Simulation summary

crystal, case, method, ⟨r(La–O_carboxyl)⟩ [angstrom], La–water bond distance (avg.) [angstrom], total number of HBs donated to the outer solvating waters, number of solute–outer water hydrogen bonds with the solute as acceptor
dication [La(C3H3O4)(H2O)8]²⁺ in water, "tricapped trigonal prismatic, singlet, ligand bound by 1 carboxyl O, protonated at carboxyl O; ligand, in any protonation state: malonate", B3LYP-D4/C-PCM with 12 explicit outer waters, 2.648, 2.671, 10, 5